At the r2SCAN+U level, triclinic Co6O5F7 (P1, no. 1) shows a rigidity modulus of 58.3 GPa, an E-modulus of 155 GPa, a Poisson coefficient of 0.33, a calculated density of 5.01 g/cc, a bulk modulus under hydrostatic loading of 149 GPa and an elastic anisotropy index Aᵁ of 1.4.